Computed values

K3CrH6(110) (space group Fm-3m, cubic), thickness t = 5.9 Å
functional: BLYP
max. atomic spin moment m_s: 2.686 Bohr magnetons

BaMgAu (space group P4/nmm, tetragonal)
functional: HSEsol
DOS near E_F (about ±0.2 eV): 0.610 states/eV per atom

zinc-blende MnN (space group F-43m), Ti substituting for Mn, 1 in 16
functional: DFT (PBEsol)
remark: doubtful: the cells may differ in a second way, such as a distortion that only some of them made, so their differences needn't come from the stated change
DOS near E_F (about ±0.4 eV): 0.666 states/eV per atom
spin polarization near the Fermi level: -55.95 %
net spin magnetisation per cell: 16.15 Bohr magnetons
max. atomic spin moment m_s: 1.182 Bohr magnetons

TiFe4Zn (space group F-43m, cubic)
functional: BEEF-vdW
remark: doubtful
DOS near E_F (about ±0.4 eV): 0.842 states/eV per atom
spin polarization near the Fermi level: -15.23 %
max. atomic spin moment m_s: 1.839 Bohr magnetons

Sc3Ru2IrAl3 (space group P-62m), neutral Sc vacancy, 27-atom cell
functional: hybrid DFT (HSE06)
DOS near E_F (about ±0.4 eV): 0.463 states/eV per atom

ZrGaAl2 (space group I4/mmm, tetragonal)
functional: DFT (r2SCAN)
DOS near E_F (about ±0.4 eV): 0.305 states/eV per atom

Au5Cu4Al (space group P4/mmm, tetragonal), Cd_Au (next to 2 Au and 8 Cu), 1 of 20 replaced
functional: r²SCAN+SOC
remark: doubtful: it includes the strain energy of another functional's geometry
substitution energy E_sub: 0.09 eV

FrCrSe2 (space group R3m, rhombohedral), As_Se (site 1 of 2), 1 of 14 replaced
functional: DFT (PBEsol)
net spin magnetisation per cell: 20 Bohr magnetons
max. atomic spin moment m_s: 3.006 Bohr magnetons